Simulation summary

- WMo3 intermetallic in P2/m, #10, +1.5% equibiaxial strain in (001): DFT-PBEsol a-axis lattice constant 2.761 Å, cell length b 4.500 Å, c lattice constant 5.142 Å, density 12.47 g/cc, mean nearest-neighbour (NN) spacing 2.685 Å, shortest Mo nearest-neighbour distance 2.683 Å
- TaW7 in P2/m, -0.75% uniaxial strain along [001]: DFT-PBEsol a-axis lattice constant 2.749 Å, cell length b 8.972 Å, c lattice constant 5.208 Å, density 19.27 g/cc, mean nearest-neighbour (NN) spacing 2.721 Å, shortest Ta nearest-neighbour distance 2.725 Å
- scandium nickel arsenide (ScNi4As2) in P42/mnm, #136: DFT-PBE a-axis lattice constant 7.081 Å, c lattice constant 3.758 Å
- rubidium potassium chromium oxide (Rb2K2Cr2O5) in P21/c, #14: PBE+U a-axis lattice constant 6.535 Å, cell length b 6.285 Å, c lattice constant 10.40 Å, ∠(a, c) of the conventional cell 104.8 degrees